Calculated properties

DFT-PBEsol predicts that monoclinic HfTiV2N4 (P2/m) (+2% (001) biaxial strain) has a maximum first-shell V–neighbour separation r_max of 2.122 angstrom and a lattice strain perpendicular to the (001) planes of -1.637 %. SCAN gives tetragonal TiTaAg2 (P4/mmm) (remark: doubtful: it includes the strain energy of another functional's geometry) a ΔEf of 0.18 eV atom⁻¹. DFT-r2SCAN gives orthorhombic InGa3Sb4 (Amm2) (at p = 1 GPa) a unit cell dimension a of 4.385 angstrom, a b lattice parameter of 8.775 angstrom, a c lattice constant of 12.40 angstrom, a theoretical density of 5.643 g/cm^3, a mean nearest-neighbour distance of 2.661 angstrom and a minimum first-shell distance around In of 2.757 angstrom. MACE-MPA-0 (machine-learned potential) predicts that NaGe2N3 (Cmc21) (-2.25% uniaxial strain along [010], other dimensions held) has a strain energy per atom of 4.526 meV atom⁻¹ and an applied uniaxial stress (σ > 0 for tension) of -5.324 GPa. rigid-ion Morse (force field) gives orthorhombic Sr2ZrTiO6 (Amm2) (remark: doubtful) a compression modulus of 175 GPa. revTPSS predicts that rhombohedral SnSiGe2 (R3m) has a computed electronic band gap of 0.00 eV. MACE-MPA-0+D3(BJ) (machine-learned potential) gives orthorhombic Ba2SrTi3O9 (Cmmm) (ε_[001] = -2.25%, uniaxial) a volume of 12.5 Å3/atom. DFT-PBEsol predicts that MgTe (Fm-3m) (+0.5% biaxial strain in the (001) plane) has a strain energy per atom of 0.420 meV atom⁻¹ and a direction-averaged in-plane stress σip (positive for tension) of 0.540 GPa.